Calculated properties

formula; symmetry; case; theory; electronic density of states near the Fermi level (within about 0.4 eV) [states/eV per atom]
trigonal intermetallic Pt₂Cu; P3m1; neutral copper monovacancy (next to 5 Cu and 7 Pt), supercell size: 36 atoms; r²SCAN; 0.786